Computed values

α-quartz silica (P3221), nitrogen interstitial defect, charge -2, spin 1/2, about C1 symmetry, nucleus: O with 2 Si at 1.71 to 1.76 Å, part of the defect, 2.14 Å from the atom with the most spin / DD-PBE0 on HSE06 geometries (remark: this charge is never the stable one) / ¹⁷O Fermi contact term: -31.8 MHz / oxygen-17 anisotropic hyperfine constant b, defined by A∥ = a + 2b: -41.7 MHz / electric quadrupole interaction constant eQV_zz/h of O-17: 4.14 MHz / Voronoi spin population of the atom: 0.229 electrons
m-hafnium oxide, nickel interstitial defect, charge -1, spin 1/2, about C1 symmetry, nucleus: O with 1 Ni at 1.99 Å and 3 Hf at 2.12 to 2.16 Å, 1.99 Å from the atom with the most spin / r2SCAN on HSE06 geometries (remark: this charge is never the stable one; in a test radical the isotropic part was over 25% off the all-electron value) / ¹⁷O Fermi contact term: -0.94 MHz / oxygen-17 anisotropic hyperfine constant b, defined by A∥ = a + 2b: -0.92 MHz